First-principles data

a-InGaZnO₄ cooled at a rate of 270 × 10¹² K/s, O atom (neighbours Zn at 1.86 Å (which has 3 O), Ga at 1.92 Å (4 O), Zn at 2.14 Å (5 O), In at 2.27 Å (5 O); 3.47 Å from the defect) at an O vacancy (charge +2; the missing O was bonded to 1 In and 2 Zn; nearest metals Zn at 2.6 Å, Zn at 2.7 Å, In at 3.1 Å, Zn at 3.5 Å and Ga at 3.6 Å) by LAK on r2SCAN geometries (remark: such values missed their lab check; a learned potential made the glass; includes a lasting rearrangement of the glass) => C_Q(¹⁷O) 2.92 MHz, EFG asymmetry parameter η 0.36